Calculated properties

Calculations on Sc3Zn2Ga (space group P-3m1) with BEEF-vdW yield an electronic density of states near the Fermi level (within about 0.2 eV) of 0.814 states/eV per atom.
With HSE12+SOC, we obtain for a (11-20)-oriented surface of Sc4InGeC2 (space group P-6m2) (slab thickness = 4.9 Å) (remark: doubtful) an electronic density of states near the Fermi level (within about 0.2 eV) of 0.168 states/eV per atom.
Calculations on Cu3Au-type TaIr3 with r²SCAN yield an electronic density of states near the Fermi level (within about 0.2 eV) of 0.315 states/eV per atom and a mean Fermi velocity ⟨vF⟩ of 6.595 10⁵ m/s.
Calculations on a (100)-oriented surface of BaAl2Sn2 (space group I4/mmm) (slab thickness = 7.0 Å) with TASK (remark: doubtful) yield an electronic density of states near the Fermi level (within about 0.2 eV) of 0.405 states/eV per atom.
With HSE06, we obtain for a (100)-oriented surface of Sr4Au2N (space group I4/mmm) (slab thickness = 7.6 Å) (remark: doubtful) an electronic density of states near the Fermi level (within about 0.2 eV) of 0.465 states/eV per atom.
Calculations on Ti5WMn4 (space group P4/mmm) with HSEsol yield an electronic density of states near the Fermi level (within about 0.2 eV) of 0.857 states/eV per atom.
With HSE12s, we obtain for YScZnIn (space group F-43m) an electronic density of states near the Fermi level (within about 0.2 eV) of 0.565 states/eV per atom and a mean Fermi velocity ⟨vF⟩ of 4.255 10⁵ m/s.
Calculations on a (100)-oriented surface of Mg5HfAu6 (space group C2/m) (slab thickness = 13.9 Å) with SG4 yield an electronic density of states near the Fermi level (within about 0.2 eV) of 0.388 states/eV per atom.
Calculations on a (100)-oriented surface of Sc2Cu2Zn (space group P4/mbm) (slab thickness = 10.5 Å) with WC yield an electronic density of states near the Fermi level (within about 0.2 eV) of 0.840 states/eV per atom.
Calculations on a (10-11)-oriented surface of Li2NbF6 (space group P-31m) (slab thickness = 12.5 Å) with r²SCAN yield an electronic density of states near the Fermi level (within about 0.2 eV) of 1.090 states/eV per atom.
With PBEsol, we obtain for a (10-11)-oriented surface of V7W6 (space group R-3m) (slab thickness = 4.2 Å) an electronic density of states near the Fermi level (within about 0.2 eV) of 1.589 states/eV per atom.
With LDA, we obtain for a (11-20)-oriented surface of Zn2Al3 (space group P-3m1) (slab thickness = 9.8 Å) an electronic density of states near the Fermi level (within about 0.2 eV) of 0.399 states/eV per atom.
Calculations on a (10-10)-oriented surface of D019 Fe3Ga (slab thickness = 13.2 Å) with HSEsol yield an electronic density of states near the Fermi level (within about 0.2 eV) of 0.331 states/eV per atom, a spin polarization near the Fermi level of -26.89 % and a highest spin magnetic moment among all atomic sites of 3.038 μB.
Calculations on a (100)-oriented surface of V4WRu (space group Cmmm) (slab thickness = 8.4 Å) with PBEsol yield an electronic density of states near the Fermi level (within about 0.2 eV) of 0.905 states/eV per atom.
Calculations on a (10-10)-oriented surface of H-phase Ti2AlN (slab thickness = 12.8 Å) with r²SCAN yield an electronic density of states near the Fermi level (within about 0.2 eV) of 0.664 states/eV per atom.
With r²SCAN, we obtain for the (311) surface of Rh3Ga (space group Pm-3m) (11.4 Å film) an electronic density of states near the Fermi level (within about 0.2 eV) of 1.160 states/eV per atom.